Computed values

According to r2SCAN on r2SCAN+rVV10 geometries, a surface N atom (bonded to 2 H, and to O of the adsorbate; donating an H bond to N; 0.6 Å above the adsorbate-free surface's top heavy atom) beside reacted O3 (split into H2NO (with NH2 from the slab, with no bond to the surface) and O2 (on Si)) on Si3N4(10-10) (β phase, NH2: 4.5 nm⁻², NH: 4.5 nm⁻²) (adsorption density 0.76 nm⁻²) (remark: other products may be lower; less sure, as electrons probably drifted into a level that the hole pulls down) has a N Bader charge (core-hole state, incl. hole charge) of -0.70 e.
According to r2SCAN on r2SCAN+rVV10 geometries, a surface N atom (bonded to H and Al, and to Zr of the adsorbate; accepting an H bond from N, donating an H bond to N; level with the adsorbate-free surface's top heavy atom) beside the adsorbed product of the step N-H* + ZrCp(NMe2)3 → N-Zr(C5H5)(NMe2)2* + HNMe2 on AlN(10-10) with coadsorbed NH2 and H, one on each first-layer Al and N atom, respectively (adsorption density 1.08 nm⁻²) (remark: the product may have lower forms) has a net Bader charge of the nitrogen atom in the ground state of -1.76 e and a N Bader charge (core-hole state, incl. hole charge) of -1.45 e.